Within r2SCAN, Ca2RhC2 (calcium rhodium carbide) [P-3m1] is found to have a principal EFG component V_zz at the Ca site of 3.36 ×10²¹ V/m², a η_Q(Ca) of 0.00, a magnitude of the Ca quadrupole coupling constant of 3.32 MHz, a max. NQR freq. (Ca) of 0.711 MHz, a principal EFG component V_zz at the Rh site of -22.0 ×10²¹ V/m² and a η_Q(Rh) of 0.00.